w-AlN, C_N–Ge_Al complex, Cs-symmetric defect, net charge 0
functional: HSE06 at r2SCAN's lattice
bond length r(C–Ge) in the defect centre: 1.847 Å